Simulation summary

| Crystal | Symmetry | System | Theory | Result |
|---|---|---|---|---|
| galena (PbS) | Fm-3m | (001) surface, 14.8 Å film | r2SCAN meta-GGA | mean nearest-neighbour (NN) spacing 2.835 angstrom; film thickness t from the outermost nuclear positions 11.75 angstrom; shortest interatomic contact 2.794 angstrom |
| hafnium(IV) oxide (HfO₂) | - | thin film exposing the (100) face, about 8 Å thick, with Se for the outermost O | DFT (PBEsol) | mean nearest-neighbour (NN) spacing 2.139 angstrom; thickness d from the bottommost to the topmost atom 8.571 angstrom; shortest interatomic distance between a substituted site and the remainder of the film 2.522 angstrom |
| BaCa2F6 | Immm | (010) surface, 5.8 Å film | DFT (PBE) | mean nearest-neighbour (NN) spacing 2.382 angstrom; film thickness t from the outermost nuclear positions 4.944 angstrom; shortest interatomic contact 2.217 angstrom |
| Mg2SnSiN4 | I-4 | (100) surface, 11.8 Å film | DFT (PBEsol) | mean nearest-neighbour (NN) spacing 1.868 angstrom; film thickness t from the outermost nuclear positions 10.87 angstrom; shortest interatomic contact 1.726 angstrom |
| NiPt (100) surface | #12 | 4.4 Å film | DFT (PBE) | mean nearest-neighbour (NN) spacing 2.575 angstrom; film thickness t from the outermost nuclear positions 2.230 angstrom; shortest interatomic contact 2.571 angstrom |
| ordered CdS₀.₂Te₀.₈ (112̄0) surface | #160 | 6.9 Å film | DFT (PBE) | mean nearest-neighbour (NN) spacing 2.727 angstrom; film thickness t from the outermost nuclear positions 5.109 angstrom; shortest interatomic contact 2.494 angstrom |
| BaSrCuO₃ (010) surface | #44 | 4.0 Å film | DFT (PBEsol) | mean nearest-neighbour (NN) spacing 2.089 angstrom; film thickness t from the outermost nuclear positions 2.889 angstrom; shortest interatomic contact 1.860 angstrom |
| wurtzite AlN | P63mc | (11-20) surface, 4.7 Å film | DFT (PBE) | mean nearest-neighbour (NN) spacing 1.832 angstrom; film thickness t from the outermost nuclear positions 3.125 angstrom; shortest interatomic contact 1.802 angstrom |